At the r2SCAN level, tetragonal Al4YLa3 [P4/mmm] shows an electrons per atom (filled shells, Al 3p) of 2.0 and a band centre from the Fermi level (filled shells, Al 3p) of -1.69 eV.
According to r2SCAN+rVV10, monoclinic InPbLiBr4 [P2_1/m] has an electrons per atom (filled shells, Pb 6s) of 2.0, a band centre from the valence band top (filled shells, Pb 6s) of -6.97 eV, an electrons per atom (filled shells, Pb 6p) of 1.3, an electrons per atom (filled shells, In 5s) of 1.9, a band centre from the valence band top (filled shells, In 5s) of -2.11 eV and an electrons per atom (filled shells, In 5p) of 0.8.
According to r2SCAN, tetragonal Ga7AgLa2 [P-4m2] has an electrons per atom (filled shells, La 5d) of 2.1, a band centre from the Fermi level (filled shells, La 5d) of -2.75 eV, an electrons per atom (filled shells, La 4f) of 0.2, a band centre from the Fermi level (filled shells, La 4f) of -1.68 eV, an electrons per atom (filled shells, Ag 4d) of 9.7 and a band centre from the Fermi level (filled shells, Ag 4d) of -5.60 eV.
At the r2SCAN level, monoclinic ZnCu3Y2 [Cm] shows an electrons per atom (filled shells, Y 4d) of 2.4, a band centre from the Fermi level (filled shells, Y 4d) of -2.18 eV, an electrons per atom (filled shells, Cu 3d) of 9.7, a band centre from the Fermi level (filled shells, Cu 3d) of -3.21 eV, an electrons per atom (filled shells, Zn 3d) of 9.9 and a band centre from the Fermi level (filled shells, Zn 3d) of -7.38 eV.
According to r2SCAN, monoclinic Ag2PdSc8 [C2/m] has an electrons per atom (filled shells, Sc 3d) of 1.9, a band centre from the Fermi level (filled shells, Sc 3d) of -1.25 eV, an electrons per atom (filled shells, Pd 4d) of 9.2, a band centre from the Fermi level (filled shells, Pd 4d) of -3.90 eV, an electrons per atom (filled shells, Ag 4d) of 9.7 and a band centre from the Fermi level (filled shells, Ag 4d) of -5.52 eV.
At the r2SCAN+rVV10 level, trigonal ZrGaTlBr6 [P-31c] shows an electrons per atom (filled shells, Tl 6s) of 2.0, a band centre from the valence band top (filled shells, Tl 6s) of -3.98 eV, an electrons per atom (filled shells, Tl 6p) of 0.8, an electrons per atom (filled shells, Ga 4s) of 1.9, a band centre from the valence band top (filled shells, Ga 4s) of -2.85 eV and an electrons per atom (filled shells, Ga 4p) of 1.0.
At the r2SCAN level, cubic Zn6Hf6O [Fd-3m] shows an electrons per atom (filled shells, Hf 5d) of 3.3, a band centre from the Fermi level (filled shells, Hf 5d) of -1.81 eV, an electrons per atom (filled shells, Zn 3d) of 9.9, a band centre from the Fermi level (filled shells, Zn 3d) of -7.41 eV, an electrons per atom (filled shells, O 2p) of 4.8 and a band centre from the Fermi level (filled shells, O 2p) of -7.09 eV.
At the r2SCAN level, tetragonal FeMnLaSi2 [I-4m2] shows an electrons per atom (filled shells, Fe 3d) of 6.7, a band centre from the Fermi level (filled shells, Fe 3d) of -2.59 eV, an electrons per atom (filled shells, Si 3p) of 3.2 and a band centre from the Fermi level (filled shells, Si 3p) of -3.01 eV.